Q: What does r²SCAN+rVV10 give for Re on Ge's site in α-GeTe [R3m]?
A: The d_min(Re–Te), q = +2 is 2.73 Å, the Δr(Re) from the lattice site, q = +2 is 0.33 Å, the d_min(Re–Te), q = +1 is 2.71 Å, the Δr(Re) from the lattice site, q = +1 is 0.26 Å, the d_min(Re–Te), q = 0 is 2.65 Å and the Δr(Re) from the lattice site, q = 0 is 0.22 Å.

Task: estimate the DFT-HSE06 result for Re_Mo + H adatom pair in a suspended 2H-MoTe2 monolayer (remark: the same atoms are lower as another defect; such sites, shapes and spins missed their lab check).
Answer: shortest Re–Te bond length, charge state 0 2.63 Å, Bader charge on Re (q = 0) 0.16 e, shortest H–Mo bond length, charge state 0 1.72 Å, height of the H atom above the outermost atomic plane (q = 0) 0.04 Å, Bader charge on H (q = 0) -0.22 e and net spin magnetic moment (q = -1) 1 μ_B